DFT results

1. RbAlSbH (R3m): DFT (PBEsol) (remark: doubtful) hole mass (harmonic mean over directions) 0.272 m_e
2. β-Sn₃N₄ (P6₃/m): MVS (remark: doubtful) hole mass (harmonic mean over directions) 2.543 m_e
3. PbCaS2 (R-3m): r²SCAN+rVV10+SOC hole mass (harmonic mean over directions) 0.313 m_e
4. Mg₂Bi₂S₄BrCl (Cm): r2SCAN meta-GGA hole mass (harmonic mean over directions) 1.278 m_e